According to DFT-r2SCAN, AuPd4Sc [Cmmm, orthorhombic] has an ε′(633 nm) of 6.1 and an imaginary part of the relative permittivity at 633 nm of 24.
At the DFT-r2SCAN level, Zr3Rh4 [R-3] shows an ε′(633 nm) of 3.2 and an imaginary part of the relative permittivity at 633 nm of 23.
At the DFT-r2SCAN level, VNi9Ge2 [P4/mmm] shows an ε′(633 nm) of -11 and an imaginary part of the relative permittivity at 633 nm of 31.
At the DFT-r2SCAN level, Zn5Zr [Cmmm, orthorhombic] shows an ε′(633 nm) of 0.41 and an imaginary part of the relative permittivity at 633 nm of 18.